| Crystal | System | Functional | Magnetic moment per atom [μB/atom] |
|---|---|---|---|
| LuVO3 perovskite | (100) face, thickness t = 5.5 Å | PBEsol | 0.4 |